Computed values

[HISS] silver hexafluoroantimonate(V) (space group R-3) (remark: doubtful): orientationally averaged effective hole mass (harmonic average) = 3.369 mₑ
[SCAN+rVV10] NaRhTe₂ (space group P-3m1): orientationally averaged effective hole mass (harmonic average) = 0.535 mₑ
[r2SCAN meta-GGA] HgYOSe (space group C2) (remark: doubtful): orientationally averaged effective hole mass (harmonic average) = 0.775 mₑ, shear modulus (VRH average) = 22.53 GPa, polycrystalline Young's modulus (Hill) = 56.99 GPa, Poisson's ratio νH in the Hill approximation = 0.265, longitudinal acoustic velocity (polycrystalline average) = 3.088 km/s
[PBEsol+U] BaCdOS (space group P6₃mc) (remark: doubtful): orientationally averaged effective hole mass (harmonic average) = 2.809 mₑ
[r²SCAN+rVV10] Hf₂N₂Se (space group P6₃/mmc): orientationally averaged effective hole mass (harmonic average) = 0.412 mₑ
[r2SCAN meta-GGA] Mg₃Te₂Se (space group Immm): orientationally averaged effective hole mass (harmonic average) = 0.512 mₑ
[DFT-LDA] Ba₄Li₃AgSb₄ (space group Imm2): orientationally averaged effective hole mass (harmonic average) = 0.201 mₑ
[DFT-LDA] Mg2Pb3S4Se (space group R3m): orientationally averaged effective hole mass (harmonic average) = 0.647 mₑ
[LAK] KNaMg2Bi2 (space group P4mm) (remark: doubtful: the gap is so narrow that the bands may be inverted): orientationally averaged effective hole mass (harmonic average) = 0.090 mₑ
[r2SCAN meta-GGA] Ca₂AgAlTe₄ (space group I-42m): orientationally averaged effective hole mass (harmonic average) = 2.176 mₑ
[mTASK] Ba3SSe2 (space group P-3m1): orientationally averaged effective hole mass (harmonic average) = 0.706 mₑ
[rVV10] Ge₂Sc₂S₂Te₃ (space group R3m) (remark: doubtful: two programs disagree under rVV10): orientationally averaged effective hole mass (harmonic average) = 1.418 mₑ
[r2SCAN meta-GGA] HfGe₄SiN₈ (space group R3m): orientationally averaged effective hole mass (harmonic average) = 0.637 mₑ
[r2SCAN meta-GGA] Cs2NaIrCl6 (space group P-3m1): orientationally averaged effective hole mass (harmonic average) = 3.422 mₑ
[r²SCAN+D3(BJ)] Hf₃Se₃S₂Te (space group P1): orientationally averaged effective hole mass (harmonic average) = 0.319 mₑ, maximum zone-centre vibrational frequency of the computational cell = 305.6 1/cm, energy of mixing ΔE_mix (reference states: Hf₃Se₅Te and Hf₃S₅Te, both in space group R3) = 0.140 meV per atom
[r2SCAN meta-GGA] SrInP (space group P3m1): orientationally averaged effective hole mass (harmonic average) = 0.228 mₑ
[WC] YAgGe₂S₄ (space group P2/m): orientationally averaged effective hole mass (harmonic average) = 0.255 mₑ
[r2SCAN meta-GGA] SrMgSF₂ (space group P4mm) (remark: doubtful): orientationally averaged effective hole mass (harmonic average) = 0.891 mₑ
[r2SCAN meta-GGA] K2PdF3Br (space group Amm2) (remark: doubtful): orientationally averaged effective hole mass (harmonic average) = 1.612 mₑ
[r²SCAN+rVV10] Mg₂Zn₂SnPbO₈ (space group C2/m) (remark: doubtful): orientationally averaged effective hole mass (harmonic average) = 3.203 mₑ
[r2SCAN meta-GGA] CdAl₂SeTe₃ (space group P1) (remark: doubtful): orientationally averaged effective hole mass (harmonic average) = 0.759 mₑ
[SCAN+rVV10] CaAg2Se2 (space group P-3m1): orientationally averaged effective hole mass (harmonic average) = 0.605 mₑ
[TPSS] NaLiTa₂S₄ (space group P-3m1): orientationally averaged effective hole mass (harmonic average) = 0.622 mₑ
[rev-vdW-DF2] Li₃VTe₄ (space group P-43m): orientationally averaged effective hole mass (harmonic average) = 1.020 mₑ, shear modulus (VRH average) = 3.38 GPa, polycrystalline Young's modulus (Hill) = 9.07 GPa, elastic stiffness constant C11 = 22.51 GPa, elastic stiffness constant C12 = 3.25 GPa